{"formula": "Mg6InAl", "sg": "P4/mmm", "xc": "rMS-RPBEl", "density of states N(E) averaged over approximately E_F ± 0.4 eV [states/eV per atom]": 0.417}
{"formula": "TaMo8 intermetallic", "sg": "I4/mmm", "case": "(100)-oriented surface, 9.4 Å film", "xc": "r²SCAN", "vacuum work function [eV]": 3.89}
{"formula": "lanthanum nickel silicide La3Ni2Si3", "sg": "Cmcm", "case": "(001)-oriented surface, 7.6 Å film", "xc": "r2SCAN+rVV10", "calculated bandgap [eV]": 0.00}
{"formula": "CaMgP2Se6", "case": "neutral Mg-on-P antisite defect in a sheet, 30-atom cell", "xc": "HSE", "remark": "doubtful", "net μ_spin per cell [μ_B]": 3}
{"formula": "ullmannite-type IrBiSe", "case": "Bi-site Te, 1 in 8", "xc": "HSE", "calculated width of the largest electronic gap close to E_F [eV]": 0.997, "calculated gap between the highest occupied and lowest unoccupied levels [eV]": 0.000}
{"formula": "thallium indium bromide Tl4InBr5", "sg": "I4/m", "case": "(100)-oriented surface, 10.3 Å film", "xc": "LDA", "electron affinity (EA) [eV]": 3.26}
{"formula": "LaRhSiN", "sg": "P4/nmm", "case": "neutral Si-on-Rh antisite, 32-atom cell, from the pure elements", "xc": "MACE-MPA-0 (machine-learned potential)", "formation enthalpy [eV]": 1.96}
{"formula": "potassium barium antimonide KBaSb", "sg": "P31m", "case": "neutral Ba self-interstitial, 27-atom cell", "xc": "GGA-PBEsol", "remark": "doubtful: the moment doesn't fit the electron count, so bands are partly filled on this k-mesh", "net μ_spin per cell [μ_B]": 1.049, "largest local spin magnetic moment μ_spin [μ_B]": 0.169}
{"formula": "Mg3Pd4Sb", "sg": "R-3m", "case": "neutral Mg vacancy (8-fold site), 32-atom cell", "xc": "rVV10", "density of states N(E) averaged over approximately E_F ± 0.4 eV [states/eV per atom]": 0.357}
{"formula": "Ca3MgIn intermetallic", "sg": "Cmcm", "case": "(001)-oriented surface, 5.4 Å film", "xc": "GGA-PBEsol", "surface formation energy [J m-2]": 0.63}
{"formula": "WCoPt intermetallic", "sg": "Imm2", "case": "(110)-oriented surface, 10.9 Å film", "xc": "HSE", "calculated bandgap [eV]": 0.00}
{"formula": "VNiGa intermetallic", "sg": "P6_3/mmc", "case": "(10-10)-oriented surface, 10.7 Å film", "xc": "r2SCAN+SOC", "vacuum work function [eV]": 5.12}
{"formula": "InBi2Se4", "sg": "R-3m", "case": "sheet, 1 layer", "xc": "v2-sregTM", "density of states N(E) averaged over approximately E_F ± 0.2 eV [states/eV per atom]": 0.679}
{"formula": "barium indium aluminum telluride BaInAlTe4", "sg": "P4/nbm", "case": "(101)-oriented surface, 8.1 Å film", "xc": "HSE", "calculated bandgap [eV]": 2.02}
{"formula": "Si7C4Ge3", "sg": "P1", "xc": "HSE", "density of states N(E) averaged over approximately E_F ± 0.4 eV [states/eV per atom]": 0.065}
{"formula": "Sc2Ge2O7 (scandium pyrogermanate)", "sg": "Fd-3m", "xc": "LAK", "remark": "doubtful: it includes the strain energy of another functional's geometry", "formation energy from the elements [eV atom⁻¹]": -2.86}
{"formula": "BaRhIrSn2 intermetallic", "sg": "I-4m2", "case": "(100)-oriented surface, 6.7 Å film", "xc": "GGA-PBEsol", "surface formation energy [J m-2]": 1.11}
{"formula": "ordered K0.5Na0.5CaBr3", "sg": "R3", "xc": "PET-OMAD-S (machine-learned potential)", "formation energy from the elements [eV atom⁻¹]": -2.00}
{"formula": "Ca2Au3Zn6", "sg": "P31m", "xc": "optB88-vdW", "density of states N(E) averaged over approximately E_F ± 0.4 eV [states/eV per atom]": 0.404}
{"formula": "Cu2CdSiS4", "sg": "I-42m", "case": "(100)-oriented surface, 8.1 Å film", "xc": "r2SCAN+SOC", "calculated direct gap E_g,dir [eV]": 0.481, "expt.": "bulk Cu2CdSiS4 (orthorhombic, Pmn21): band gap = 2.45 eV"}
{"formula": "orthorhombic tin selenide", "sg": "Pnma", "case": "Se-site Cl, 25% Cl", "xc": "MN15-L", "calculated gap between the highest occupied and lowest unoccupied levels [eV]": 0.000}
{"formula": "ordered Ga0.75Al0.25P0.5Sb0.375As0.125", "sg": "Cm", "xc": "HSE", "hole effective mass (harmonic mean over directions) [mₑ]": 0.199, "alloy formation enthalpy from the Pm parent compounds Ga3AlP2Sb2 and Ga3AlP2As2 [meV atom⁻¹]": 6.668}
{"formula": "In3AlN3As", "sg": "Pm", "xc": "OFR2", "density of states N(E) averaged over approximately E_F ± 0.4 eV [states/eV per atom]": 0.146}
{"formula": "indium iron iridium oxide InFeIr2O7", "sg": "Imma", "xc": "PBEsol+DMFT", "remark": "not the ground state", "highest long-lived on-site d-electron moment in the paramagnetic (PM) phase [μ_B]": 4.721, "instantaneous d-shell moment (maximum over sites) [μ_B]": 4.753}
{"formula": "ordered Ga0.8Al0.2As0.2Sb0.8", "sg": "R3m", "xc": "r²SCAN", "density of states N(E) averaged over approximately E_F ± 0.4 eV [states/eV per atom]": 0.041}
{"formula": "Mn4CoPd2Ni", "sg": "I4/mmm", "xc": "MACE-MPA-0 (machine-learned potential)", "mean atomic volume [Å3/atom]": 13.8}
{"formula": "MnRhTe", "sg": "F-43m", "case": "(110) surface, 6.4 Å film", "xc": "HSE", "calculated bandgap [eV]": 0.00}
{"formula": "Ca3Mg4 intermetallic", "sg": "P6_3/m", "case": "(10-10)-oriented surface, 8.1 Å film", "xc": "HSE", "density of states N(E) averaged over approximately E_F ± 0.2 eV [states/eV per atom]": 0.637}
{"formula": "MgMoRh2 intermetallic", "sg": "P4/mmm", "case": "Mg-site In, 1 in 8", "xc": "HSE", "density of states N(E) averaged over approximately E_F ± 0.4 eV [states/eV per atom]": 0.492}
{"formula": "CaZnAsH", "sg": "R-3m", "xc": "GGA-PBEsol", "softest optical mode frequency at q = 0 (negative if unstable) [cm^-1]": 77.06}
{"formula": "tungsten ruthenium nickel silicide W2RuNi2Si4", "sg": "P3m1", "case": "(11-20)-oriented surface, 5.9 Å film", "xc": "HSE", "calculated bandgap [eV]": 0.00}
{"formula": "Y6NiPt3Ag6", "sg": "P-6", "xc": "r²SCAN", "mass density [g/cm³]": 8.815, "average nearest-neighbor distance [Å]": 2.863, "cell parameter a [Å]": 7.366, "unit-cell parameter c [Å]": 7.314, "average distance d_avg from Pt to the 9 nearest atoms [Å]": 2.908, "average distance d_avg from Ni to the 9 nearest atoms [Å]": 2.859}